DFT results

| Formula | Symmetry | System | Theory | Remark | Result |
|---|---|---|---|---|---|
| CsRb2Au3P2 | R-3m | - | MS0 | - | E_f -0.55 eV/atom |
| rhombohedral Al₇P₃AsSb₃ | R3m | - | PET-MAD-S 1.6+D3(BJ) (machine-learned potential) | without LO-TO splitting | ω_max(Γ) 451 cm-1 |
| rhombohedral Sn₂RbCsO₃ | R3̄m | external pressure of 6 GPa | GW (G0W0 from HSE06) | - | computed lowest direct bandgap 1.737 eV |
| orthorhombic Ta₂TiC₂ | Immm | - | PBEsol | without LO-TO splitting | ω_max(Γ) 672 cm-1 |
| tetragonal TiZrSr₂N₄ | P4mm | - | PBEsol | - | compression modulus 122 GPa |
| FeSi2 | P4/mmm | +2% uniaxial strain along [001], other dimensions held | vdW-DF3-opt1 | without LO-TO splitting | ω_max(Γ) 508 cm-1 |
| tetragonal Au₅Sc | P4/mmm | lattice parameters set to YAu₅ values | r2SCAN | - | electron-phonon resistivity at 300 K 23.3 μΩ·cm |
| BNbO4 | F-43m | - | BLYP | doubtful | harmonic average of the effective mass of holes over crystal directions 2.033 m0 |
| Mg4Zn3CdIn4 | P-43m | - | HSE12s | - | V/N 23.2 Å3/atom |
| trigonal Co₂BaF₆ | P3̄1m | under uniaxial strain of +1.6% in the [112̄0] direction | AM05+U | - | net magnetic moment μ 0.67 μ_B/atom |
| tetragonal AgK₅O₂S | P4/mmm | - | DD-RSH-CAM | - | computed electronic band gap 4.63 eV |
| monoclinic InSc₇O₁₂ | Pm | - | vdW-DF2 | doubtful | harmonic average of the effective mass of holes over crystal directions 1.194 m0 |